First-principles data

Task: estimate the PBEsol result for Cu3ScY2O6 (C2/m).
Answer: lowest optical phonon at the zone centre (negative if imaginary) 33.02 cm⁻¹, mean electronic relative permittivity 5.396 and long-wavelength refractive index (mean over directions) 2.323

Q: What does r²SCAN give for Al2Se5 (I4/m) (-2% uniaxial deformation along [100])?
A: The energy relative to the unstrained cell is 1.639 meV/atom and the uniaxial stress, positive in tension is -1.071 GPa.

Task: estimate the SevenNet-0+D3(BJ) (machine-learned potential) result for Fe2RuOsP8 (C2/m) (+2% uniaxial deformation along [001]).
Answer: energy relative to the unstrained cell 3.620 meV/atom and uniaxial stress, positive in tension 4.623 GPa

Q: What does HISS give for Zn2PdRu (Fm-3m)?
A: The volume is 14 Å³ per atom.

Q: What does AM05 give for ZnRu2B2 (P4/mbm)?
A: The formation energy is -0.2 eV per atom.

Q: What does PET-OMat-S (machine-learned potential) give for Lu4PAsBi2 (P2/m)?
A: The lowest optical phonon at the zone centre (negative if imaginary) is 51.67 cm⁻¹.

Task: estimate the MACE-MPA-0 (machine-learned potential) result for AuSrBa2 (Amm2).
Answer: shear modulus (Hill average) 7.23 GPa, Young's modulus (Hill average) 18.71 GPa, Poisson's ratio (Hill average) 0.294, longitudinal speed of sound in a polycrystal 2.262 km/s, transverse speed of sound in a polycrystal 1.222 km/s and elastic Debye temperature 111.8 K

Task: estimate the r2SCAN+D3(BJ) result for InCuSO (C2/m) (remark: doubtful).
Answer: hole mass (harmonic mean over directions) 0.957 m_e

Q: What does HSE06 give for NaKRbSb (P63mc) (remark: without LO-TO splitting)?
A: The highest zone-center phonon is 145 cm⁻¹.

Q: What does optB88-vdW give for SrBa2H3O3Br3 (R3) (-1% uniaxial deformation along [11-20])?
A: The calculated smallest direct gap is 4.115 eV.

Q: What does BEEF-vdW give for Sr3Ba3As2PBr3 (Cm) ((010)-plane biaxial strain: +3.6%)?
A: The calculated smallest direct gap is 1.464 eV.

Task: estimate the HSEsol+SOC result for AlYCd (P63/mmc).
Answer: density of states within about 0.2 eV of the Fermi level 0.463 states/eV per atom

Task: estimate the PBEsol result for TlAlCl2F4 (C2/m) (on the lattice of TlGaCl2F4).
Answer: static dielectric constant 9

Task: estimate the PBEsol result for Sc2Sr3O5S (P4/mmm).
Answer: bulk modulus 92 GPa

Q: What does r²SCAN give for TiB3N4 (Pm)?
A: The density of states within about 0.2 eV of the Fermi level is 0.193 states/eV per atom.

Q: What does r²SCAN give for Rh3Zr2Si (R-3m)?
A: The lattice constant a is 5.324 Å, the lattice constant c is 11.65 Å, the density is 9.049 g/cm³ and the mean distance to the nearest neighbour is 2.602 Å.

Task: estimate the PBEsol result for BaSrCa2O8 (C2/m).
Answer: formation energy -2.0 eV per atom

Task: estimate the PBEsol result for Cd3MgGe2O8 (R-3m).
Answer: lowest optical phonon at the zone centre (negative if imaginary) 57.83 cm⁻¹

Q: What does r2SCAN+SOC give for Sc2GaP (R-3m)?
A: The calculated band gap is 0.0 eV.

Q: What does TASK give for InCuGeS4 (I-4)?
A: The calculated smallest direct gap is 2.145 eV.

Task: estimate the PBEsol result for Al3PdY3Si2 (P-62m).
Answer: elastic constant C33 190.3 GPa, elastic constant C44 97.28 GPa, Poisson's ratio (Hill average) 0.229, longitudinal speed of sound in a polycrystal 6.224 km/s, transverse speed of sound in a polycrystal 3.691 km/s and elastic Debye temperature 456.8 K

Q: What does PBEsol give for MoNbN2 (Pnnm)?
A: The elastic Debye temperature is 724.0 K.

Q: What does HISS give for Gd3ScO (Pm-3m) (+2.4% biaxial strain in the (001) plane) (remark: not the ground state)?
A: The density of states within about 0.2 eV of the Fermi level is 0.402 states/eV per atom, the spin polarisation near the Fermi level is 37.26 %, the largest spin moment on one atom is 7.292 μB, the energy relative to the unstrained cell is 8.541 meV/atom and the mean in-plane stress, positive in tension is 2.241 GPa.

Q: What does PBEsol give for Pb3Fe2Mn (Cmmm)?
A: The longitudinal speed of sound in a polycrystal is 3.524 km/s, the transverse speed of sound in a polycrystal is 1.997 km/s and the elastic Debye temperature is 247.0 K.